{"formula": "AlF3 on Ru(0001)", "xc": "detailed balance with unit sticking on r2SCAN+rVV10//rev-vdW-DF2", "remark": "the same calculation in rev-vdW-DF2 missed its lab check on binding energies", "log10(k_des/s⁻¹) at 200 °C": -4.0, "log10(k_des/s⁻¹) at 300 °C": -0.5, "log10(k_des/s⁻¹) at 400 °C": 2.0}